DFT results

## hydroxylated hexagonal La2O3(0001), with 10.0 OH per nm², reaction O-H* + O-Ta(NMe2)4* → (O)2Ta(NMe2)3* + HNMe2 (later ligand exchange; following O-H* + Ta(NMe2)5 → O-Ta(NMe2)4* + HNMe2; the grafted Ta is bonded to one O of the surface), 1.20 nm² cell
transition-state theory on ωB97M-V//r2SCAN+rVV10 results
remark: r2SCAN+rVV10 missed its lab check on barriers; the products lie above the transition state; this method's largest rise lies between other states
log10(k/s⁻¹) at 100 °C: 8.1
log10(k/s⁻¹) at 200 °C: 9.0
log10(k/s⁻¹) at 300 °C: 9.6
log10(k/s⁻¹) at 400 °C: 10.1

## aqueous cleavage of the Si-Ge bond of SiH2-Ge on an edge of a ten-atom cage cut from silicon and capped with H, as on a (100) face, with Si elsewhere (a cluster model of SiGe) by HF, associative attack at 1 molar etchant, with 3 more water molecules included explicitly
LC-ωPBE-D3(BJ)/SMD//B3LYP-D4 results
remark: this method missed its lab check
Gibbs energy change ΔG for forming the prereaction complex from the separated reactants at 25 °C: 25.4 kJ/mol
Gibbs free energy of the first transition state (Si-F bond formation and H transfer) relative to the separated reactants at 25 °C: 89.1 kJ/mol
Gibbs free energy of the first intermediate (adduct) relative to the separated reactants at 25 °C: 82.0 kJ/mol
relative Gibbs energy ΔG of INT2 (bond cleaved, incoming group bound to the central atom, 25 °C, separated reactants as zero): 101.0 kJ/mol
free energy of the third transition state (2 hydrogen transfers) relative to the isolated reactants at 25 °C: 93.8 kJ/mol
ΔG of the product complex vs. separated reactants (25 °C): -5.9 kJ/mol

## interstitial hydrogen in amorphous indium tin oxide (In:Sn = 5:1), 155-atom supercell, sample 4
r²SCAN results
remark: a learned potential made the glass; not checked against measurements; the RPA puts such levels lower in energy; the trap may ionise in a larger cell
E$_C$ − ε(+1/-1) with each charge state at its lowest-energy site: -0.98 eV

## amorphous In-Ga-Zn oxide (In:Ga:Zn = 5:1:6), O atom (bonded to 2 In and 1 Zn at 1.91 to 2.16 Å), defect-free, quenched sample 7
r2SCAN with semicore states results
remark: such values missed their lab check; a learned potential made the glass
¹⁷O quadrupolar coupling constant C_Q: 4.11 MHz

## β-Si$_3$N$_4$(0001) with NH$_2$ at 6.0 × 10¹⁴ cm⁻² and NH at 6.0 × 10¹⁴ cm⁻², reaction N-WF3(NH2)2* + NH3 → N-WF2(NH2)3* + HF (co-reactant's ligand exchange; following N-H* + WF6 → N-WF5* + HF and then N-WF5* + NH3 → N-WF4(NH2)* + HF and then N-WF4(NH2)* + NH3 → N-WF3(NH2)2* + HF; the grafted W is bonded to one N of the surface; one surface proton has also moved), 1.50 nm² supercell
transition-state theory on r2SCAN+rVV10 results
remark: this method missed its lab check on barriers; a higher saddle may lie on the way; other bonds change too; the products lie above the transition state
base-10 logarithm of the forward reaction rate constant (s⁻¹) from the adsorbed complex at 100 °C: 2.5
base-10 logarithm of the forward reaction rate constant (s⁻¹) from the adsorbed complex at 200 °C: 5.1
base-10 logarithm of the forward reaction rate constant (s⁻¹) from the adsorbed complex at 300 °C: 6.9
base-10 logarithm of the forward reaction rate constant (s⁻¹) from the adsorbed complex at 400 °C: 8.1

## the third transition state in the aqueous cleavage of the Si-Si bond of Si(SiH3)(OH)2-SiH3 (a cluster model of silicon) by HF2⁻, 6 further explicit waters, etchant at 1 mol/L, associative path; at this point: H transfer
B3LYP-D4/C-PCM results
Si–Si distance to the leaving group: 4.228 Å
magnitude of the imaginary wavenumber: 769 1/cm

## NbB2 (P6/mmm), Si migration by the interstitial mechanism
PBEsol on r2SCAN geometries results
remark: not checked against measurements
in-plane migration barrier, (001) plane: 3.36 eV
E$_m$ (3D), upper bound: 3.36 eV
solution energy at the highest saddle point, relative to bulk Si: 11.06 eV
true interstitial energy above the ground-state configuration on a host lattice site: 2.88 eV
migration barrier for purely interstitial diffusion, without occupying a host lattice site: 0.50 eV

## rearrangement of adsorbed Ta(CH$_3$O)$_2$(NH$_2$) to adsorbed Ta(CH$_3$OH)(CH$_3$O)(NH) on the N-terminated (10$\bar{1}$1) surface of ε-TaN
rev-vdW-DF2 results
remark: this method missed its lab check
activation energy from the adsorbed reactant: 1.34 eV

## reaction Ni(EtCp)2* → Ni(EtCp)* + (EtCp)* on Ni/Si-terminated NiSi(111) precovered with 1.3 (EtCp) per nm², surface cell area 1.54 nm²
rev-vdW-DF2 results
remark: this method missed its lab check on clean surfaces' barriers; any barrier to entering the layer is left out; DFT didn't follow the whole path
transition-state energy referenced to the vapour-phase reactant: -0.69 eV

## 2H-tungsten(IV) sulfide, C–C defect pair (C$_{\mathrm{S}}$–C$_{\mathrm{S}}$), 2H polytype, at the measured lattice, charge -2, D3h symmetry, local vibrational mode: the highest of 5, shared by the defect's C and C, 2-fold degenerate
r²SCAN results
¹²C→¹³C isotope shift of the harmonic frequency with both defect C atoms substituted: -27.0 1/cm

## bare Rh(111), band of the bend of CH bonded to two C and Co (mixed with the skeletal bend at CH bonded to two C and Co; the 6th highest in wavenumber of 6 such; 5 modes per cell) at the reacting site after the step CoCp(CO)2 → Co(C5H5)(CO)* + CO*, 1.0 nm² cell
rev-vdW-DF2 results
remark: not checked against measurements; the product may have lower forms
IR intensity per cell from the dynamic dipole normal to the surface: 29 km/mol

## antipolar orthorhombic (Pbca) Hf0.5Zr0.5O2 with Ti on 12.5% of the cation sites, clamped to the polar phase's (001) plane at +2% biaxial strain, in its own lowest orientation, one quasi-random Hf14Zr14Ti4O64 cell
HSE06 on r2SCAN+rVV10 geometries results
remark: not checked against measurements
computed electronic band gap (counting any defect levels): 4.51 eV